hexagonal ZrCuSn (P6_3/mmc, no. 194) by DFT (LDA) → N(E) within ~0.2 eV of EF 0.394 states/eV per atom
Ti6N (P-31m), +1.5% biaxial strain in the (0001) plane by DFT-r2SCAN → N(E) within ~0.2 eV of EF 0.755 states/eV per atom, E_strain 6.194 meV atom⁻¹, average in-plane stress (tensile positive) 4.063 GPa
rhombohedral AgCd2Ga (R3m, no. 160) by r²SCAN+SOC → N(E) within ~0.2 eV of EF 0.283 states/eV per atom, average electron speed at the Fermi level 10.34 10⁵ m/s
orthorhombic FeRuB2 (Imm2, no. 44) by DFT (LDA) → N(E) within ~0.2 eV of EF 0.432 states/eV per atom, average electron speed at the Fermi level 4.079 10⁵ m/s
trigonal CaMgZn2Al2 (P-3m1, no. 164), using the BaMgZn2Al2 cell parameters by WC → N(E) within ~0.2 eV of EF 0.418 states/eV per atom
tetragonal BeCdSn2Bi4 (I-4, no. 82) by PBEsol+D3(BJ) → N(E) within ~0.2 eV of EF 0.121 states/eV per atom
ZrSi3CGe3 (R3m) by DFT-PBEsol → N(E) within ~0.2 eV of EF 0.132 states/eV per atom
tetragonal Pd5Ni (P4/mmm, no. 123) by DFT-r2SCAN → N(E) within ~0.2 eV of EF 1.106 states/eV per atom, near-EF spin polarization -63.42 %, Hill shear modulus 50.99 GPa, Young's modulus (Voigt–Reuss–Hill average) 140.1 GPa, elastic modulus C11 275.1 GPa, elastic modulus C12 113.1 GPa
hexagonal dicobalt silicide (P-62m, no. 189) by LDA+SOC → N(E) within ~0.2 eV of EF 1.120 states/eV per atom, maximum local spin moment 0.864 Bohr magnetons, maximum on-site orbital magnetic moment (absolute value) 0.060 Bohr magnetons
monoclinic Pt2SiGe2 (Cm, no. 8) by DFT-PBEsol → N(E) within ~0.2 eV of EF 0.334 states/eV per atom
monoclinic Au4CuIn (C2/m, no. 12) by DFT-r2SCAN → N(E) within ~0.2 eV of EF 0.287 states/eV per atom, Drude plasma energy ħω_p averaged over directions 8.248 eV, ρ0λ averaged over transport directions 9.051 10⁻¹⁶ Ω m²
tetragonal RhPd5 (P4/mmm, no. 123), -3% (100) biaxial strain, out-of-plane dimension fixed by rev-vdW-DF2 → N(E) within ~0.2 eV of EF 1.897 states/eV per atom, E_strain 40.71 meV atom⁻¹, average in-plane stress (tensile positive) -16.00 GPa